First-principles data

When Co₃Ge₂S₂ [R3̄m, #166] (under +2.25% shear between [0001] and [11̄00]) is calculated with DFT (r2SCAN), the electronic density of states near the Fermi level (within about 0.2 eV) is 0.305 states/eV per atom, the spin polarization around the Fermi energy is 89.87 % and the largest local magnetic moment (spin contribution) is 0.433 Bohr magnetons. We ran DFT (r2SCAN) on Ir₇Cd [Fm3̄m, #225] (remark: doubtful) and found that its electronic density of states near the Fermi level (within about 0.2 eV) is 0.722 states/eV per atom. When CaAgTe₂ [P4/mmm, #123] is calculated with WC, the electronic density of states near the Fermi level (within about 0.2 eV) is 0.487 states/eV per atom and the average band velocity magnitude at EF is 5.329 10⁵ m/s. When TaTiSe₄ [P2/m, #10] is calculated with HSE06+D3(BJ), the electronic density of states near the Fermi level (within about 0.2 eV) is 0.269 states/eV per atom. When NbCrPt₆ [P6̄m2, #187] is calculated with HISS, the electronic density of states near the Fermi level (within about 0.2 eV) is 0.423 states/eV per atom, the spin polarization around the Fermi energy is -13.56 % and the largest local magnetic moment (spin contribution) is 3.530 Bohr magnetons. When Ru₈Co [I4/mmm, #139] (at the lattice parameters of Fe₈Co) is calculated with DFT (PBEsol), the electronic density of states near the Fermi level (within about 0.2 eV) is 1.347 states/eV per atom, the spin polarization around the Fermi energy is -7.64 % and the largest local magnetic moment (spin contribution) is 0.335 Bohr magnetons. We ran DFT (r2SCAN) on Ca₆Zn₂N [Fm3̄m, #225] (at the lattice parameters of Ca₆Mg₂N) (remark: doubtful) and found that its electronic density of states near the Fermi level (within about 0.2 eV) is 0.728 states/eV per atom. We ran DFT (PBEsol) on In₃BN₂P₂ [P3m1, #156] (pressure: 6 GPa) and found that its electronic density of states near the Fermi level (within about 0.2 eV) is 0.115 states/eV per atom. We ran DFT (LDA) on Ti₂Cr [I4/mmm, #139] ((001) in-plane biaxial strain of -3%) and found that its electronic density of states near the Fermi level (within about 0.2 eV) is 1.706 states/eV per atom, its average band velocity magnitude at EF is 2.479 10⁵ m/s, its energy relative to the unstrained structure is 22.84 meV/atom and its mean biaxial stress (tension positive) is -8.053 GPa. We ran DFT (PBEsol) on Ir2Ge3 [C2/c] and found that its electronic density of states near the Fermi level (within about 0.2 eV) is 0.244 states/eV per atom. We ran DFT (PBEsol) on TiAu₂ [I4/mmm, #139] ((110) in-plane biaxial strain of -1.5%) and found that its electronic density of states near the Fermi level (within about 0.2 eV) is 0.610 states/eV per atom, its average band velocity magnitude at EF is 1.952 10⁵ m/s, its spin polarization around the Fermi energy is 30.07 %, its largest local magnetic moment (spin contribution) is 0.181 Bohr magnetons and its mean biaxial stress (tension positive) is -6.430 GPa. We ran SOGGA on Cu4Zn5 [I4/mmm] (-1% biaxial strain in the (001) plane) and found that its electronic density of states near the Fermi level (within about 0.2 eV) is 0.218 states/eV per atom.